First-principles data

HSEsol run on monoclinic Ge2Bi2Se5(010) surface (Cm, no. 8), 11.5 Å thick layer finished: electron affinity (EA) = 3.7 eV
HSE12s run on tetragonal AlBN2(100) surface (P-4m2, no. 115), 9.8 Å thick layer finished: electron affinity (EA) = 2.8 eV
PBEsol run on RuTlF6 (R-3m), (11-20) surface, 15.5 Å film finished: electron affinity (EA) = 6.9 eV
HSEsol run on InSiTe3, sheet finished: electron affinity (EA) = 4.3 eV
HISS run on orthorhombic Ba3SiI2(010) surface (Fddd, no. 70), 10.4 Å thick layer finished: electron affinity (EA) = 2.0 eV
HSE06 run on rhombohedral LaBaNO(11-20) surface (R3m, no. 160), 9.4 Å thick layer finished: electron affinity (EA) = 1.0 eV
HSE06 run on ScSbSe2Te, tellurium-site sulfur (next to 3 Sb) in a sheet, 1/6 substitution (remark: doubtful) finished: electron affinity (EA) = 3.8 eV
PBEsol run on ordered Mg0.5Zn0.5Sn2O3, neutral magnesium-on-tin antisite (site 3 of 4) in a sheet, simulation box of 36 atoms (remark: doubtful) finished: electron affinity (EA) = 2.6 eV